| crystal | symmetry | theory | volume [Å³ per atom] |
|---|---|---|---|
| Zn2SnGeAs4 | I-4 | r²SCAN+D3(BJ) | 23.5 |
| LaCoC | P21/c | LDA | 14.9 |